Calculated properties

[PBEsol] cubic Rh (rhodium) (space group Fm-3m), substitutional Ar (Rh site) at the 1/2⟨110⟩ dislocation of edge character, Burgers vector b = 1/2⟨110⟩, ξ = ⟨112⟩, glide on (111), linear defect density of 1 per 9.3 Å: distance between Ar and its closest neighboring atom at the core = 2.62 Å, Löwdin Q(Ar), core site = 0.28 e, distance of the lowest-energy site from the dislocation core centre = 3.1 Å, ΔV/V (Voronoi) of its most favorable site in the clean core = 6.7 %